Computed values

| Crystal | Space group | System | Functional | Workfunction [eV] |
|---|---|---|---|---|
| beta′-AgZn | Pm-3m | (210) surface | r2SCAN | 4.39 |
| Mg2MnPd6 | P42/mnm | (110) surface | r2SCAN | 4.44 |
| Lu<sub>6</sub>PtBi<sub>2</sub> | No. 189 | (10-10) surface plane | r2SCAN | 3.30 |
| RhCu<sub>4</sub> | No. 87 | (121) surface plane | r2SCAN | 4.90 |